DFT results

NH$_{2}$N adsorbate on an ε-TaN(10-11) slab with N termination
functional: r2SCAN+rVV10//rev-vdW-DF2
remark: the same calculation in rev-vdW-DF2 missed its lab check
formation energy (reference species: NH$_{3}$(g), H$_{2}$(g)): -0.47 eV

an interstitial O2 molecule in amorphous InGaZnO4 (cooled at 270 K/ps), at a site beside a void where it rests at charge 0 as a triplet O2 molecule, with O bonded to no metal, and O bonded to no metal, Fermi level at the conduction band minimum, against O2 gas
functional: DD-PBE0
remark: a learned potential made the glass; not checked against measurements, and a related check on crystals missed; without dispersion; one site in one model
formation energy at charge 0: 0.83 eV

SiClI$_{2}$ surface species on a TaSi$_{2}$(10-12) slab with silicon termination
functional: optB88-vdW//rev-vdW-DF2
remark: the same calculation in rev-vdW-DF2 missed its lab check
formation energy with HCl(g), SiH$_{4}$(g), HI(g) and H$_{2}$(g) as reference species: -3.55 eV

O_i in a-In-Zn-O (In:Zn = 1:1), at a site where it rests at charge 0 as a peroxide ion, with O bonded to Zn at 1.94 Å, In at 2.22 Å, Zn at 2.38 Å, and O bonded to Zn at 1.95 Å, In at 2.28 Å, Zn at 2.47 Å, Fermi level at the conduction band minimum, against ½O2
functional: HISS
remark: a learned potential made the glass; not checked against measurements, and a related check on crystals missed; one site in one model
formation energy at charge 0: 1.00 eV
formation energy at charge -2: -0.89 eV

CH3C(CH)CC(CH)CH3 adsorbed on Ru(10-11)
functional: RPBE//rev-vdW-DF2
remark: the same calculation in rev-vdW-DF2 missed its lab check
formation energy (reference species: CH$_{4}$(g), H$_{2}$(g)): 6.94 eV

CCCHO on Mo(110)
functional: r2SCAN+rVV10//rev-vdW-DF2
remark: the same calculation in rev-vdW-DF2 missed its lab check
energy of formation from CH$_{4}$(g), H$_{2}$O(g) and H$_{2}$(g): 2.56 eV

CHC(C)NCHC on Ni(111)
functional: optB88-vdW//rev-vdW-DF2
remark: the same calculation in rev-vdW-DF2 missed its lab check
energy of formation from CH$_{4}$(g), NH$_{3}$(g) and H$_{2}$(g): 7.59 eV

Pt(MeCp)(CH3)2 adsorbed on Si-terminated PtSi(011) (axes b < a < c)
functional: RPBE//rev-vdW-DF2
remark: the same calculation in rev-vdW-DF2 missed its lab check
E$_{f}$ [reference phases: Pt(s), CH$_{4}$(g), H$_{2}$(g)]: 8.93 eV